## LuAcO$_{3}$ (Pnma)
r2SCAN results
theoretical density: 9.75 g cm⁻³
ΔE vs. competing phases: -40 meV per atom
cohesive energy per atom: 7.05 eV atom⁻¹